Computed values

We ran SOGGA on tetragonal Na$_{2}$TlPS$_{4}$ (space group I$\bar{4}$2m, #121) (remark: doubtful: it includes the strain energy of another functional's geometry) and found that its formation energy per atom is -0.68 eV/atom.

When a film with its surfaces parallel to the (11$\bar{2}$0) planes of ScInS$_{2}$ (thickness ≈ 7 Å, indices referred to the ordered cell) is calculated with mTASK, the CBM depth below vacuum is 3.31 eV.

We ran DFT-PBEsol on a (110) film of SrCaPtAu (about 8 Å thick, with Ag for the outermost Au) and found that its ⟨d$_{NN}$⟩ is 3.018 Å, its z$_{max}$ − z$_{min}$ of the atomic positions is 5.511 Å and its shortest interatomic distance between a substituted site and the remainder of the film is 3.061 Å.

We ran rev-vdW-DF2 on the neutral $\mathrm{V_{As}}$ defect (site 5 of 6) in rhombohedral Ga$_{6}$AlAs$_{6}$Sb (space group R3m, #160) (42-atom cell, chemical potentials of the pure elements) (remark: doubtful: it includes the strain energy of another functional's geometry) and found that its E$_{f}$ is 2.79 eV.

When trigonal Sn$_{5}$Ge$_{7}$ (space group P3, #143) is calculated with DFT-r2SCAN, the unit-cell parameter a is 7.388 Å and the c-axis length is 7.048 Å.

We ran DFT-r2SCAN on Sr2Zn3Ga4Si (space group P-4m2) and found that its DOS within ~0.4 eV of E$_{F}$ is 0.304 states/eV per atom.

We ran DFT-r2SCAN on tetragonal BaPbTaNbO$_{6}$ (space group I4/mmm, #139) and found that its average volume per atom is 13.6 Å^3/atom.

When KGeVCl6 (space group P312) is calculated with r²SCAN+rVV10, the formation energy per atom is -1.57 eV/atom.

We ran PBEsol+D3(BJ) on a (11$\bar{2}$0)-oriented trigonal Mg$_{7}$In$_{2}$ surface (space group P$\bar{3}$1m, #162) (slab thickness = 5.5 Å) (remark: doubtful: it includes the strain energy of another functional's geometry) and found that its E$_{surf}$ is 0.97 J/m^2.

We ran DFT-r2SCAN on Mn substituting for Ti in calcite-type TiBO3 (space group R-3c) (1 in 8) (remark: doubtful: the cells may differ in a second way, such as a distortion that only some of them made, so their differences needn't come from the stated change) and found that its ΔE$_{sub}$ is 0.84 eV.

We ran DFT-r2SCAN on the $\mathrm{C_{N}}$ defect in cubic Co$_{3}$CdN (space group Pm$\bar{3}$m, #221) (1 in every 7 substituted) and found that its DOS within ~0.4 eV of E$_{F}$ is 0.545 states/eV per atom, its spin polarisation of the electronic states near the Fermi level is -61.50 %, its total spin magnetic moment of the cell is 28.84 μ_B and its maximum site-projected spin moment is 1.578 μ_B.

When Zn substituting for Au (site 2 of 2) in SrAuAs (space group P-6m2) (1 in 12) is calculated with DFT-r2SCAN, the ΔE$_{sub}$ is 0.82 eV.